Simulation summary

Task: estimate the DFT-PBEsol result for MnFeSi2 (space group P4/mmm, No. 123).
Answer: elastic-constant Debye temperature T_D 655.2 K

Q: What does PET-OMat-S (machine-learned potential) give for Ta4SiC2P (space group P-6m2, No. 187)?
A: The Hill shear modulus is 117.1 GPa, the Hill Young's modulus E_H is 297.7 GPa, the elastic modulus C11 is 329.1 GPa, the elastic modulus C12 is 110.1 GPa, the elastic modulus C13 is 187.3 GPa and the elastic modulus C33 is 344.0 GPa.